| Formula | System | Method | Remark | Result |
|---|---|---|---|---|
| pristine (100) surface of TiN | WOCl4 adsorbed on a full inhibitor layer of aniline (bound by aniline → C6H6N* + ½ H2; 4.5 per nm²), 1.78 nm² surface unit cell, gas-phase pressure of 10 Pa | transition-state theory on optB88-vdW//r2SCAN+rVV10 | not checked against measurements; the adsorbed precursor is ionized, so this holds only at about one per cell; with estimated vibrations | log10 of the equilibrium fractional coverage by the intact molecule, ignoring reactions (400 °C) -6.2 |
| amorphous HfO2 with 6.7×10¹⁴ OH/cm² | trimethylindium adsorbed on a full inhibitor layer of aniline (bound by aniline + OH* → C6H6N* + H2O; 4.2 per nm²), 1.19 nm² surface unit cell, gas-phase pressure of 10 Pa | transition-state theory on HSE06-D3(BJ)//r2SCAN+rVV10 | not checked against measurements; one patch of a glass that a learned potential made; with estimated vibrations | log10 of the equilibrium fractional coverage by the intact molecule, ignoring reactions (250 °C) -6.6 |
| dried amorphous SiO2 with 1.4 × 10¹⁴ free OH/cm² and strained, exposed surface Si | bis(cyclopentadienyl)ruthenium adsorbed, 1.45 nm² surface unit cell, gas-phase pressure of 10 Pa | transition-state theory on rev-vdW-DF2//r2SCAN+rVV10 | not checked against measurements; one patch of a glass that a learned potential made; the slab has a lower form | log10 of the equilibrium fractional coverage by the intact molecule, ignoring reactions (250 °C) -6.2 |
| bare W(110) | HfCl4 adsorbed on a full inhibitor layer of benzoic acid (bound by PhCOOH → C7H5O2* + ½ H2; 2.0 per nm²), 1.48 nm² cell, gas at 10 Pa | transition-state theory on rev-vdW-DF2//r2SCAN+rVV10 | not checked against measurements; the inhibitors move aside, over an unknown barrier; with estimated vibrations | log10 of the equilibrium fractional coverage by the intact molecule, ignoring reactions (250 °C) -8.2 |